DFT results

We ran r²SCAN on a neutral P vacancy in Al3P2Sb (space group Imm2) (54-atom cell, from the pure elements) (remark: doubtful) and found that its formation enthalpy is 4.4 eV.
We ran optB86b-vdW on an AuAsTe(100) slab (space group C2/m, no. 12) (t$_{film}$ = 11.9 Å) (remark: doubtful: it includes the strain energy of another functional's geometry) and found that its E$_{surf}$ is 0.4 J/m2.
We ran HSE on a Ni$_{2}$Se$_{3}$(0001) slab (space group R-3c, no. 167) (t$_{film}$ = 10.4 Å) (remark: doubtful: it includes the strain energy of another functional's geometry) and found that its E$_{surf}$ is 0.0 J/m2.
When a Ti$_{3}$Nb$_{2}$Ru$_{5}$(110) slab (space group P2/m, no. 10) (t$_{film}$ = 5.6 Å) is calculated with GGA-PBEsol, the E$_{surf}$ is 2.9 J/m2.
We ran AM05 on $\mathrm{K_{i}}^{0}$ in KCaAs (space group P4/nmm, no. 129) (24-atom host supercell) and found that its theoretical largest spacing between adjacent energy levels near the Fermi level is 1.321 eV and its theoretical HOMO-LUMO energy gap ΔE$_{HL}$ is 0.000 eV.
We ran GGA-PBEsol on a Ba$_{2}$As(110) slab (space group Fm-3m, no. 225) (t$_{film}$ = 8.2 Å) and found that its vacuum work function is 2.4 eV.
We ran DD-RSH-CAM on a Rb atom occupying a K lattice site in cubic perovskite VKF₃ (substituted fraction x = 1/8) (remark: not the ground state) and found that its theoretical largest spacing between adjacent energy levels near the Fermi level is 6.797 eV, its theoretical HOMO-LUMO energy gap ΔE$_{HL}$ is 6.797 eV, its M$_{tot}$ per cell is 24 μB and its max. atomic spin moment m$_{s}$ is 2.489 μB.
We ran SOGGA on a Mg$_{2}$GaGe(010) slab (space group P2$_{1}$/m, no. 11) (t$_{film}$ = 7.9 Å) (remark: doubtful: it includes the strain energy of another functional's geometry) and found that its E$_{surf}$ is 1.0 J/m2.
When $\mathrm{Nb_{Sc}}$ in Sc$_{2}$RuPd (space group P4/mmm, no. 123) (1-in-16 replacement) is calculated with GGA-PBEsol, the energy of substitution is 1.1 eV.
We ran rMS-RPBEl on $\mathrm{W_{Cr}}$ (8-fold site) in Mo$_{4}$Cr$_{3}$ (space group I4/mmm, no. 139) (1-in-15 replacement) and found that its DOS near E$_{F}$ (about ±0.4 eV) is 0.743 states/eV per atom.
We ran r²SCAN+SOC on a Hf$_{4}$ZrC$_{5}$(110) slab (space group I4/mmm, no. 139) (t$_{film}$ = 4.6 Å) (remark: doubtful: it includes the strain energy of another functional's geometry) and found that its E$_{surf}$ is 1.9 J/m2.
When Mg4Ta3TiN8 (space group R-3m) is calculated with r²SCAN+SOC, the DOS near E$_{F}$ (about ±0.4 eV) is 0.273 states/eV per atom.
When $\mathrm{V_{Ba}}^{0}$ in Ba$_{3}$Bi$_{4}$O$_{12}$ (space group Im-3, no. 204) (38-atom host supercell) is calculated with HSE, the DOS near E$_{F}$ (about ±0.4 eV) is 0.055 states/eV per atom.
When Rb$_{2}$OsO$_{4}$ (space group I-42m, no. 121) is calculated with r²SCAN, the mean atomic volume is 25 Å³ per atom.
When Ti$_{4}$AlCNO (space group Imm2, no. 44) is calculated with HSE (remark: doubtful: it includes the strain energy of another functional's geometry), the formation enthalpy is -1.6 eV per atom.
We ran r²SCAN on Ru$_{2}$Co$_{3}$ (space group Immm, no. 71) and found that its mean atomic volume is 12 Å³ per atom.